Simulation summary

thallium copper vanadium selenide Tl2CuVSe4 [Fddd, no. 70], Va_Cu⁰, Cu-rich by r2SCAN+rVV10 -> defect formation enthalpy ΔHf 1.10 eV
La5Th3Ge6 [P1], (01-1) surface by r2SCAN -> specific surface energy 1.07 J m-2
HfH2S [Pmmn], (021) surface by r2SCAN -> specific surface energy 0.78 J m-2
F30 Ge1 Hf1 Mg4 Sn4 [P1, no. 1] by r2SCAN -> bulk modulus 25 GPa
potassium mercury thallium telluride K9Hg5TlTe5 [I-4, no. 82] by HSE06 -> computed band-gap energy 1.95 eV
Ge2 Na1 O5 Rb1 [P21/c, no. 14] by r2SCANh -> computed min. direct gap 4.75 eV, computed Eg (with SOC) 4.72 eV, calculated density 3.85 g/cm3
barium strontium indium oxide Ba5SrIn4O12 [Cmmm, no. 65], (010) surface plane by r2SCAN -> ionization potential (IP) 4.28 eV
Sn9As6OS2 [Cm], (132) surface by r2SCAN -> specific surface energy 0.38 J m-2
Ag2 Si1 Te4 Zn1 [I-4, no. 82] by r2SCAN -> modulus of elasticity in shear 17 GPa, E-modulus 46 GPa
AlP2O6NH3F [P3] by r2SCAN -> modulus of elasticity in shear 35 GPa, E-modulus 85 GPa
terbium iron silicide Tb2FeSi2 [C2/m, no. 12], (20-1) surface plane by r2SCAN -> WF 2.62 eV
gadolinium scandium aluminum oxide GdScAl2O6 [Pmc21, no. 26] by r2SCAN -> formation energy -3.54 eV per atom